gas-phase dissociative ionization e⁻ + Ge(iPr)Cl3 → Ge(iPr)Cl2 + Cl⁺ + 2 e⁻ | CCSD(T)//ωB97X-D3(BJ) (remark: not checked against measurements) | thermochemical threshold at 0 K 16.96 eV
reaction NbF₅(OH₂)(g) + e⁻ → NbF₄(OH₂)⁻(g, weakly bound fragment complex) + F(g) | CCSD(T)//ωB97X-D3(BJ) (remark: not checked against measurements) | thermochemical threshold at 0 K 3.98 eV
the gas-phase dissociative electron attachment e⁻ + WF5(SH) → WF4(SH)⁻ + F | CCSD(T)//ωB97X-D3(BJ) (remark: not checked against measurements; a large triples correction; a ground state's spin is unsure) | thermochemical threshold at 0 K 2.11 eV
gas-phase dissociative ionization e⁻ + NbCl5(OMe2) → NbCl5⁺ + Me2O + 2 e⁻ | PBE0-D3(BJ)//ωB97X-D3(BJ) (remark: not checked against measurements) | thermochemical threshold at 0 K 10.73 eV
neutral loss of NiPr₂ on electron ionization of gaseous TeH(NiPr₂) (products: TeH⁺ + NiPr₂ + 2 e⁻) | CCSD(T)//ωB97X-D3(BJ) (remark: not checked against measurements) | thermochemical threshold at 0 K 10.63 eV
gas-phase dissociative electron attachment e⁻ + SbCl2(OSiMe3) → SbCl(OSiMe3) + Cl⁻ | CCSD(T)//ωB97X-D3(BJ) (remark: not checked against measurements) | thermochemical threshold at 0 K 0.01 eV
WCl₄⁺ + Br + 2e⁻ channel in electron ionization of gaseous WCl₄Br | CCSD(T)//ωB97X-D3(BJ) (remark: not checked against measurements; some of this molecule's thresholds have a large triples correction) | thermochemical threshold at 0 K 10.24 eV
gas-phase dissociative ionization e⁻ + W(CO)4(py) → W(CO)3(py)⁺ + CO + 2 e⁻, py: pyridine | PBE0-D3(BJ)//ωB97X-D3(BJ) (remark: not checked against measurements) | thermochemical threshold at 0 K 8.81 eV